First-principles data

Formula  Space group  Functional  Atomic volume [A^3/atom]
orthorhombic InYCa2Se5  Cmc21, No. 36  PBEsol  25.1